Calculated properties

Ca2MoWO8 in I-4 | RPBE (remark: doubtful: it includes the strain energy of another functional's geometry) | ΔE_mix vs. I41/a CaMoO4 and I41/a CaWO4: 0.132 meV/atom